First-principles data

## (0001) surface of β-Si$_{3}$N$_{4}$ with 6.0 OH and 6.0 NH groups per square nanometre, reaction N-H* + Hf(NMe2)4 → N-Hf(NMe2)3* + HNMe2 (Hf(NMe2)4 = tetrakis(dimethylamido)hafnium) at a full inhibitor layer of (dimethylamino)trimethylsilane (bound by SiMe3(NMe2) + H* → SiC3H9* + C2H7N; 2.0 per nm²), supercell area of 1.50 nm²
HSE06-D3(BJ)//r2SCAN+rVV10 results
remark: not checked against measurements; from a constrained structure, not a true saddle; the slab has a lower form
apparent activation energy relative to the separated reactants: 5.29 eV
surface reaction barrier starting from the adsorbed state: 5.88 eV
increase in TS energy caused by the inhibitor, relative to the uninhibited surface, each at its best site: 5.62 eV

## clean (0001) surface of ruthenium, reaction [C6H6N]* + Ru(cymene)(chd) → [C6H6N]Ru(cymene)* + chd (Ru(cymene)(chd) = (1,3-cyclohexadiene)(p-cymene)ruthenium) at a full inhibitor layer of aniline (bound by aniline → C6H6N* + ½ H2; 1.9 per nm²), less one molecule per cell,, supercell area of 1.57 nm²
optB88-vdW//r2SCAN+rVV10 results
remark: not checked against measurements; from a constrained structure, not a true saddle
apparent activation energy relative to the separated reactants: -0.80 eV

## phosphosilicate glass with one P to eight Si (modelled as Si32P4O74), reaction P=O + HF → P(F)-OH of one molecule with one P=O bond, at one 1.45 Å bond picked as typical, with the attacked P bonded to O at 1.45, O at 1.55, O at 1.55 and O at 1.59 Å, and the double bond's O to 1 P
r2SCAN on r2SCAN+rVV10 geometries results
remark: barely checked against measurements; the glass is a bond-switching model; probably about 0.2 eV too low, to judge by coupled cluster on molecules
barrier height ΔE‡ relative to the infinitely separated molecule and glass: 0.67 eV
E$_{a}$ (from the molecule's lowest state next to the bond): 1.27 eV

## clean (110) surface of tungsten, reaction Ru(tmm)(CO)3 → C7H5O3Ru* + H* (by C-H scission; Ru(tmm)(CO)3 = tricarbonyl(trimethylenemethane)ruthenium) at a full inhibitor layer of acetylacetone (enol) (bound by Hacac → C5H7O2* + ½ H2; 2.7 per nm²), supercell area of 1.48 nm²
optB88-vdW//r2SCAN+rVV10 results
remark: not checked against measurements; the top may be a constrained point on the way into the layer
apparent activation energy relative to the separated reactants: 2.28 eV
increase in TS energy caused by the inhibitor, relative to the uninhibited surface, each at its best site: 6.86 eV

## bare Cu(111), reaction Ru(EtCp)2 → C14H17Ru* + H* (by C-H scission; Ru(EtCp)2 = bis(ethylcyclopentadienyl)ruthenium) at a full inhibitor layer of butylamine (bound by BuNH2 → C4H10N* + ½ H2; 6.1 per nm²), less one molecule per cell,, 1.48 nm² cell
r2SCAN+rVV10 results
remark: not checked against measurements; an unconfirmed saddle
apparent activation energy relative to the separated reactants: 1.50 eV
surface reaction barrier starting from the adsorbed state: 2.23 eV
increase in TS energy caused by the inhibitor, relative to the uninhibited surface, each at its best site: 1.54 eV

## SiOCH, modeled as methylated amorphous SiO$_{2}$ with 2.8 Si-CH$_{3}$ and 1.4 OH per nm², reaction O-H* + Ta(NMe2)5 → O-Ta(NMe2)4* + HNMe2 (Ta(NMe2)5 = pentakis(dimethylamido)tantalum) at a full inhibitor layer of (dimethylamino)trimethylsilane (bound by SiMe3(NMe2) + H* → SiC3H9* + C2H7N; 0.7 per nm²), supercell area of 1.45 nm²
rev-vdW-DF2//r2SCAN+rVV10 results
remark: not checked against measurements; one patch of a glass that a learned potential made; the slab may have a lower form
apparent activation energy relative to the separated reactants: 0.23 eV
surface reaction barrier starting from the adsorbed state: 0.93 eV
increase in TS energy caused by the inhibitor, relative to the uninhibited surface, each at its best site: 1.04 eV
E(adsorbed products) − E(separated reactants): -0.82 eV
reaction energy between isolated reactants and isolated products: -0.48 eV

## amorphous carbon-doped silicon oxide (SiCOH) with a methyl/Si molar ratio of two thirds (represented by Si$_{27}$C$_{18}$O$_{45}$H$_{54}$), reaction Si-CH3 + H2 → Si-H + CH4 of one molecule with one Si-CH3 bond, minimum from a search over such bonds
r2SCAN on r2SCAN+rVV10 geometries results
remark: barely checked against measurements; the glass is a bond-switching model; probably about 0.2 eV too low, to judge by coupled cluster on molecules
barrier height ΔE‡ relative to the infinitely separated molecule and glass: 2.91 eV

## amorphous SiO2 with one OH group to six Si (modelled as Si36O75H6), reaction Si-O + HCl → Si-Cl + H-O of one molecule with one Si-O bond, lowest found in a search over such bonds
rev-vdW-DF2 on r2SCAN+rVV10 geometries results
remark: barely checked against measurements; the glass is a bond-switching model; probably about 0.2 eV too low, to judge by coupled cluster on molecules; a higher saddle may lie on the way
barrier height ΔE‡ relative to the infinitely separated molecule and glass: 0.59 eV

## OH-terminated amorphous Al$_{2}$O$_{3}$ (7.2 OH nm⁻²), reaction O-H* + Ru(EtCp)2 → O-Ru(EtCp)* + EtCpH (Ru(EtCp)2 = bis(ethylcyclopentadienyl)ruthenium) at a full inhibitor layer of acetic acid (bound by AcOH + OH* → C2H3O2* + H2O; 5.4 per nm²), less one molecule per cell,, supercell area of 1.11 nm²
ωB97M-V//r2SCAN+rVV10 results
remark: not checked against measurements; from a constrained structure, not a true saddle; one patch of a glass that a learned potential made; the reference layer relaxed to a lower form; the slab has a lower form
apparent activation energy relative to the separated reactants: 1.61 eV
surface reaction barrier starting from the adsorbed state: 2.58 eV
increase in TS energy caused by the inhibitor, relative to the uninhibited surface, each at its best site: 0.58 eV

## clean (110) surface of molybdenum, reaction Mo(CO)6 → Mo(CO)5* + CO* at a full inhibitor layer of 1-octanethiol (bound by OctSH → C8H17S* + ½ H2; 5.9 per nm²), supercell area of 1.54 nm²
rev-vdW-DF2//r2SCAN+rVV10 results
remark: not checked against measurements; the inhibitors move aside, over an unknown barrier; the top may be a constrained point on the way into the layer
apparent activation energy relative to the separated reactants: 6.40 eV
increase in TS energy caused by the inhibitor, relative to the uninhibited surface, each at its best site: 11.02 eV

## OH-terminated amorphous HfO$_{2}$ (6.7 OH nm⁻²), reaction O-H* + Ru(EtCp)2 → O-Ru(EtCp)* + EtCpH (Ru(EtCp)2 = bis(ethylcyclopentadienyl)ruthenium) at a full inhibitor layer of 3-hexyne (bound by hexyne + H* → C6H11*; 2.5 per nm²), supercell area of 1.19 nm²
ωB97M-V//r2SCAN+rVV10 results
remark: not checked against measurements; from a constrained structure, not a true saddle; one patch of a glass that a learned potential made
apparent activation energy relative to the separated reactants: 1.96 eV
surface reaction barrier starting from the adsorbed state: 2.86 eV
increase in TS energy caused by the inhibitor, relative to the uninhibited surface, each at its best site: 1.05 eV

## bare TiN(100), reaction RuO4 → RuO3* + O* at a full inhibitor layer of trimethoxy(propyl)silane (bound by Si(nPr)(OMe)3 → SiC5H13O2* + CH3O*; 1.7 per nm²), less one molecule per cell,, 1.78 nm² cell
rev-vdW-DF2//r2SCAN+rVV10 results
remark: not checked against measurements; from a constrained structure, not a true saddle; its electronic state is in doubt
apparent activation energy relative to the separated reactants: -6.95 eV
increase in TS energy caused by the inhibitor, relative to the uninhibited surface, each at its best site: -1.33 eV

## amorphous TiO2 with 4.1 OH per nm², reaction O-H* + HfCl4 → O-HfCl3* + HCl at a full inhibitor layer of pyridine (bound by pyridine + H* → C5H6N*; 1.4 per nm²), 1.46 nm² cell
ωB97M-V//r2SCAN+rVV10 results
remark: not checked against measurements; from a constrained structure, not a true saddle; includes a rearrangement of the surface; one patch of a glass that a learned potential made; the reference layer relaxed to a lower form
apparent activation energy relative to the separated reactants: -1.26 eV
surface reaction barrier starting from the adsorbed state: 0.58 eV
increase in TS energy caused by the inhibitor, relative to the uninhibited surface, each at its best site: 0.17 eV

## clean C54-TiSi$_{2}$(001), reaction Ru(chd)(CO)3 → C9H7O3Ru* + H* (by C-H scission; Ru(chd)(CO)3 = tricarbonyl(1,3-cyclohexadiene)ruthenium), supercell area of 1.57 nm²
optB88-vdW//r2SCAN+rVV10 results
remark: r2SCAN+rVV10 missed its lab check on barriers; the slab has a lower form
apparent activation energy relative to the separated reactants: -1.96 eV

## hydrogenated amorphous silicon nitride (SiN:H) with 20% H (modelled as Si44N62H26), reaction Si-N + H2O → Si-OH + H-N of one molecule with one Si-N bond, at one 1.74 Å bond picked for a low transition state, with the attacked Si bonded to 4 N, and the leaving N to 1 H and 2 Si at angles of 115° and 124° to the bond
PBE0-D3(BJ) on r2SCAN+rVV10 geometries results
remark: barely checked against measurements; the glass is a bond-switching model; probably about 0.2 eV too low, to judge by coupled cluster on molecules; the attacked bond doesn't fully break
barrier height ΔE‡ relative to the infinitely separated molecule and glass: 0.11 eV

## hydrogenated amorphous silicon carbonitride (a-SiCN:H, 39 at.% H, Si$_{36}$N$_{22}$C$_{28}$H$_{54}$ cell), reaction Si-C + NH3 → Si-NH2 + H-C of one molecule with one Si-C bond, a single typical 1.9 Å bond between the attacked Si (bound to 1 N, 3 C) and the leaving C (bound to 1 H, 3 Si, angles to the bond 104°, 110°, 121°)
rev-vdW-DF2 on r2SCAN+rVV10 geometries results
remark: barely checked against measurements; the glass is a bond-switching model; probably about 0.2 eV too low, to judge by coupled cluster on molecules
barrier height ΔE‡ relative to the infinitely separated molecule and glass: 2.67 eV
E$_{a}$ (from the molecule's lowest state next to the bond): 2.51 eV

## amorphous Si2N2O, reaction Si-N + NH3 → Si-NH2 + H-N of one molecule with one Si-N bond, at one 1.72 Å bond picked as typical, with the attacked Si bonded to 4 N, and the leaving N to 3 Si at angles of 118° and 128° to the bond
rev-vdW-DF2 on r2SCAN+rVV10 geometries results
remark: barely checked against measurements; a learned potential made the glass; probably about 0.2 eV too low, to judge by coupled cluster on molecules; the attacked bond doesn't fully break
barrier height ΔE‡ relative to the infinitely separated molecule and glass: 2.71 eV
E$_{a}$ (from the molecule's lowest state next to the bond): 1.91 eV

## glassy Zr$_{2}$Al$_{2}$O$_{7}$, reaction Zr-O + H2O → Zr-OH + H-O of one molecule with one Zr-O bond, for one 2.18 Å Zr–O bond chosen for its low-energy transition state, attacked Zr coordinated by 6 O, leaving O by 3 Zr, Zr–O–Zr angles 104° and 133° to that bond
rev-vdW-DF2 on r2SCAN+rVV10 geometries results
remark: barely checked against measurements; a learned potential made the glass; other bonds change too; probably about 0.2 eV too low, to judge by coupled cluster on molecules; the search is unsure in glasses with a metal; the attacked bond doesn't fully break; a higher saddle may lie on the way
barrier height ΔE‡ relative to the infinitely separated molecule and glass: 0.13 eV

## wurtzite CoO(0001) with 5.7 bridging OH per nm² (a model of cobalt's native oxide), reaction HfCl4 → HfCl3* + Cl* at a full inhibitor layer of acetic acid (bound by AcOH + OH* → C2H3O2* + H2O; 5.7 per nm²), less one molecule per cell,, 1.40 nm² cell
rev-vdW-DF2//r2SCAN+rVV10 results
remark: not checked against measurements; from a constrained structure, not a true saddle; this method nearly closes the oxide's gap
apparent activation energy relative to the separated reactants: -1.32 eV
surface reaction barrier starting from the adsorbed state: 0.45 eV
increase in TS energy caused by the inhibitor, relative to the uninhibited surface, each at its best site: 1.03 eV

## a-SiBCN containing 8 at.% H (Si$_{28}$B$_{24}$N$_{54}$C$_{8}$H$_{10}$ cell), reaction Si-N + H2 → Si-H + H-N of one molecule with one Si-N bond, one typical site with d(Si–N) = 1.77 Å, CN(attacked Si) = 4 N, CN(leaving N) = 1 B + 2 Si, angles at N = 110° and 130° to this bond
r2SCAN+rVV10 results
remark: barely checked against measurements; the glass is a bond-switching model; this glass's gap and easiest reactions may be those of defects; probably about 0.2 eV too low, to judge by coupled cluster on molecules; the highest of 2 saddles; the attacked bond doesn't fully break
barrier height ΔE‡ relative to the infinitely separated molecule and glass: 2.71 eV
E$_{a}$ (from the molecule's lowest state next to the bond): 2.88 eV

## amorphous hydrogenated silicon carbide (a-SiC:H) containing 42 at.% hydrogen (Si$_{40}$C$_{44}$H$_{60}$ model), reaction Si-C + NH3 → Si-NH2 + H-C of one molecule with one Si-C bond, one representative site: d(Si–C) = 1.88 Å, attacked Si neighbors 4 C, leaving C neighbors 2 H + 2 Si, ∠Si–C–X = 107°, 108°, 111° from this bond
PBE0-D3(BJ) on r2SCAN+rVV10 geometries results
remark: barely checked against measurements; the glass is a bond-switching model; probably about 0.2 eV too low, to judge by coupled cluster on molecules
barrier height ΔE‡ relative to the infinitely separated molecule and glass: 3.46 eV
E$_{a}$ (from the molecule's lowest state next to the bond): 3.83 eV

## a-SiOCN containing 11 at.% H (Si$_{40}$O$_{40}$N$_{18}$C$_{10}$H$_{14}$ cell), reaction Si-O + H2O → Si-OH + H-O of one molecule with one Si-O bond, a single 1.65 Å bond, picked for its low TS energy, between the attacked Si (bound to 2 O, 2 N) and the leaving O (bound to 2 Si, bond angle 134°)
rev-vdW-DF2 on r2SCAN+rVV10 geometries results
remark: barely checked against measurements; the glass is a bond-switching model; probably about 0.2 eV too low, to judge by coupled cluster on molecules
barrier height ΔE‡ relative to the infinitely separated molecule and glass: 0.36 eV
E$_{a}$ (from the molecule's lowest state next to the bond): 0.97 eV